Calculated properties

DFT (r2SCAN) gives the (110) surface of NiBi2 (Pa-3) (9.2 Å film) an electron work function of 4.08 eV.
DFT (PBEsol) gives a (100) film of Pd4Au5 (about 8 Å thick ({110} on the underlying cubic axes)) an electron work function of 5.06 eV.
HSEsol predicts that Sr2PdNi3Sn4 (P-4m2) has a D(E) averaged from about 0.4 eV below to about 0.4 eV above EF of 0.458 states/eV per atom.
DFT (PBEsol) gives the Ti_Fe defect in CuAl2-type FeSn2 (12.5% Ti-doped) (remark: not the ground state) a lattice parameter along the a axis of 6.501 Å, a c of 5.267 Å, a ⟨dNN⟩ (dopant site, 10-fold coordination) of 2.792 Å and a relative change in mean atomic volume of 2.362 %.
HISS gives Pt4Ni3Pd3Cu2 (I4/mmm) (remark: doubtful) a net spin moment of 0.43 μ_B/atom.
hybrid DFT (HSE06) gives the Ge_P defect in Ca4PBr5 (C2/m) (substitution level 1/4) a ΔE_sub of 2.83 eV.
DFT (r2SCAN) predicts that W substituting for Ga in zinc-blende GaAs (F-43m) (1 in 16) has a net spin magnetisation per cell of 1 μB and a maximum site-projected spin moment of 0.700 μB.
DFT (PBEsol) predicts that the neutral B_i defect in NbCo5 (F-43m) (periodic cell with 24 atoms) has a D(E) averaged from about 0.4 eV below to about 0.4 eV above EF of 1.300 states/eV per atom, a spin polarization near the Fermi level of -46.18 %, a net spin magnetisation per cell of 17.95 μB and a maximum site-projected spin moment of 1.630 μB.
DFT (PBEsol) gives TaNb2Ag6 (R-3m) a theoretical Eg of 0.00 eV.
DFT (PBEsol) predicts that HfSi4Ge2C7 (Cm) has an energy relative to the composition-weighted average of HfSi6C7 and HfGe6C7 in their Imm2 forms of 7.443 meV/atom.
DFT (r2SCAN) predicts that the Mn2FeAl3(101) surface (P4/mmm) (10.8 Å thin film) (remark: doubtful: it includes the strain energy of another functional's geometry) has a surface energy γ of 1.83 J m⁻².
Stillinger-Weber (force field) gives Cd2ZnHg5S2Te6 (Cm) a Hill shear modulus of 17.96 GPa, a modulus of elasticity (Hill average) of 47.92 GPa, a highest zone-center phonon frequency of the computed cell of 387.2 cm⁻¹, an energy relative to the composition-weighted average of CdHg3STe3 and CdZn3STe3 in their Pmm2 forms of 2.100 meV/atom, an isotropic Poisson ratio (VRH) of 0.334 and a polycrystalline longitudinal elastic wave velocity vl of 3.160 km s⁻¹.